free-standing HfO2 slab (parent phase: polar orthorhombic Pca21, orientation: (111), cation layers: 8), polar axis c, in-plane lattice relaxed, with areas as cut, bare; r2SCAN+rVV10 (remark: not checked against measurements); lower principal in-plane strain from the bulk's lattice (positive if tensile): -0.73 %; higher principal in-plane strain from the bulk's lattice (positive if tensile): -0.44 %
free-standing Hf0.5Zr0.5O2 slab (parent phase: polar orthorhombic Pca21, orientation: (010), cation layers: 2), polar axis c, Hf and Zr in alternate planes, in-plane lattice relaxed, with areas as cut, bare; r2SCAN+rVV10 (remark: not checked against measurements; the film left that phase as it relaxed, and what it became depends on the search); lower principal in-plane strain from the bulk's lattice (positive if tensile): 1.69 %; higher principal in-plane strain from the bulk's lattice (positive if tensile): 2.43 %; energy gained by relaxing the in-plane lattice: 30.3 meV per cation
free-standing ZrO2 slab (parent phase: polar orthorhombic Pca21, orientation: (001), cation layers: 4), polar axis c, in-plane lattice relaxed, with areas as cut, bare, faces named by its polarization as cut; r2SCAN+rVV10 (remark: not checked against measurements; the film left that phase as it relaxed, and what it became depends on the search); lower principal in-plane strain from the bulk's lattice (positive if tensile): -8.17 %; higher principal in-plane strain from the bulk's lattice (positive if tensile): 6.89 %; energy gained by relaxing the in-plane lattice: 237.0 meV per cation